According to GGA-PBE, Ge2C (I-4m2) has a cell volume per atom of 15.6 Å^3/atom. According to GGA-PBE, Pb3Y2Cd3 (P-6m2) has a D(E) averaged from about 0.2 eV below to about 0.2 eV above EF of 0.463 states/eV per atom. At the MACE-MPA-0 (machine-learned potential) level, Ir3NdB2 (P6/mmm) (uniaxial strain ε = +2.4% along [11-20]) shows a strain energy per atom of 7.415 meV/atom and a uniaxial stress (+ tensile, − compressive) of 6.974 GPa. According to PET-OMat-S (machine-learned potential), Cu2AgCo (P2/m) has a cell volume per atom of 13.2 Å^3/atom. According to GGA-PBE, Ga2CS (R3m) (-2% uniaxial strain along [0001]) (remark: doubtful) has a mean high-frequency relative permittivity of 8.328 and an orientationally averaged refractive index in the long-wavelength limit of 2.886. At the revPBE+D3(BJ) level, β-Sn3N4 (P63/m) (-2% biaxial strain in the (0001) plane) (remark: doubtful: the gap is so narrow that the bands may be crossed or inverted) shows a theoretical direct band gap of 0.016 eV. When unstrained Sn3N4 (γ, spinel, Fd-3m) is measured, the band gap is 1.55 eV. According to LDA, TaNb2TiC4 (P2/m) (remark: doubtful: it includes the strain energy of another functional's geometry) has a formation energy per atom of -0.75 eV atom⁻¹. At the GGA-PBE level, Pb2Ga2ZrCa (Amm2) shows a D(E) averaged from about 0.2 eV below to about 0.2 eV above EF of 0.551 states/eV per atom. According to GGA-PBE, CuMgSSe (P3m1) has a mass density of 3.721 g/cm³, a mean NN distance of 2.363 Å, a lattice parameter a of 3.936 Å, a c-axis lattice parameter of 6.614 Å and a mean distance d_avg of the 4 nearest atoms from the Cu site of 2.395 Å. According to GGA-PBE, CrTiCSi (R3m) (at 6 gigapascals) has a cell volume per atom of 11.6 Å^3/atom. According to GGA-PBEsol, K2BaGeO4 (I-4) (at 12 GPa) has a mass density of 4.710 g/cm³, a mean NN distance of 2.052 Å, a smallest first-neighbour distance of germanium of 1.755 Å, a distance from germanium to the furthest atom in its first coordination sphere of 1.755 Å and a change in cell volume of -22.20 %. At the LDA level, PbGeSi6 (P3m1) shows a theoretical Eg of 0.00 eV.